At the r2SCAN molecular dynamics level, one impact of a neutral 25 eV Kr atom on Mo(110), with half a layer of O in threefold hollows (2×1) (incident along the normal, aimed at a point 0.1 Å from the highest Mo atom, on a line that passes 1.77 Å from O 1.1 Å above the top and 1.78 Å from O 1.1 Å above the top, slab at 0 K) (remark: one trajectory, not a mean) shows a max. Kr depth relative to the highest host atom (positive below, negative above) of -1.51 angstrom, a distance of closest approach between the projectile and any Mo atom of 1.75 angstrom, a distance of closest approach between the projectile and any O atom of 2.18 angstrom, a maximum recoil energy of any Mo target atom of 13.60 eV and a maximum recoil energy of any O target atom of 0.71 eV.
According to r2SCAN molecular dynamics, one impact of a neutral 50 eV Kr atom on fluorinated (-111) surface of monoclinic HfO2 with 18.3 fluorine atoms per square nanometer (normal incidence, aimed 0.1 Å from the highest Hf atom, on a line passing 0.54 Å from an F 1.8 Å above the top and 0.10 Å from an Hf at the top, slab at 0 K) (remark: one trajectory, not a mean) has a max. Kr depth relative to the highest host atom (positive below, negative above) of -1.44 angstrom, a distance of closest approach between the projectile and any F atom of 1.60 angstrom, a distance of closest approach between the projectile and any Hf atom of 1.83 angstrom, a distance of closest approach between the projectile and any O atom of 2.22 angstrom, a maximum recoil energy of any O target atom of 1.42 eV and a maximum recoil energy of any Hf target atom of 13.59 eV.